| Crystal | Symmetry | Method | Cell volume per atom [Å³ per atom] |
|---|---|---|---|
| AgRhWV | Pmmm, No. 47 | mBEEF | 14.4 |